Simulation summary

Calculations on In(H2PO4)2(H2O)4⁺ (aq) (octahedral, singlet, ligand bound by 2 phosphoryl O, protonated at phosphoryl O ×4; ligand, in any protonation state: phosphate) with B3LYP-D4/C-PCM with no outer waters yield a bond length from In to the ligand's phosphoryl O of 2.128 Å, a minimum In–O(H2O) bond distance of 2.216 Å and a longest In–O(aqua) distance of 2.245 Å.